K4AgAuP2 (Cm) / DFT (r2SCAN) (remark: doubtful: it includes the strain energy of another functional's geometry) / energy relative to the C2/m order with 100% unlike pairs 0.593 meV/atom